Calculated properties

compound & space group & functional & result \\
\hline
ScZrNi$_{2}$ & Amm2, No. 38 & DFT (r2SCAN) & ε$_{2}$^inter(3 eV) 15; ε$_{2}$^inter(5 eV) 8.8 \\
MgCuAl2 & Cmcm & DFT (r2SCAN) & ε$_{2}$^inter(0.5 eV) 29; ε$_{2}$^inter(0.75 eV) 35; ε$_{2}$^inter(1 eV) 39; ε$_{2}$^inter(1.25 eV) 26; ε$_{2}$^inter(1.5 eV) 30; ε$_{2}$^inter(2 eV) 31 \\